First-principles data

compound & case & method & remark & stable charge with the Fermi level at the VBM of GaN [e] & stable charge with the Fermi level at the CBM of GaN [e] \\
\hline
Si on Ga's site with added H near the interface of Si3N4 on the polar faces of GaN & distance from interface 1 0.8 Å, within GaN, (0001) Ga-face in contact with Si3N4 & HSE06 & one site in one model; shallow levels aren't counted; its depth differs with its charge & 2 & 0.00 \\
O vacancy decorated with 2 H atoms in the interfacial region of Al2O3 on GaN(0001) & interface 1 between GaN (Ga face, (0001)) and amorphous Al2O3, 4.8 Å into the Al2O3 & r2SCAN & one site in one model; shallow levels aren't counted; the passivant doesn't stay bonded at the defect; a nearby site is lower; a lower state of another sort isn't counted & 4 & 0.00 \\
interstitial hydrogen close to the interface between HfO2 and GaN(0001) & z = 5.1 Å into the GaN from interface 2, GaN N face (000-1) against HfO2, coordination 1 N (q = +1) and 3 Ga (q = -1) & HSE06 & one site in one model; shallow levels aren't counted & 1 & -1 \\
V_O near the SiO2/GaN interface on the polar faces of GaN & interface 2 between GaN (N face, (000-1)) and amorphous SiO2, 1.4 Å into the SiO2 & HSE06 & one site in one model; shallow levels aren't counted; includes a wider rearrangement of the stack & 2 & 0.00 \\